a-HfO<sub>2</sub> with an OH site density of 6.7 sites/nm², reaction Hf(NO3)4 → Hf(NO3)3* + NO3* at a full inhibitor layer of aniline (bound by aniline + OH* → C6H6N* + H2O; 4.2 per nm²), A = 1.19 nm² per cell
functional: rev-vdW-DF2//r2SCAN+rVV10
remark: not checked against measurements; one patch of a glass that a learned potential made; other bonds change too
energy of the adsorbed products relative to the separated reactants: 1.53 eV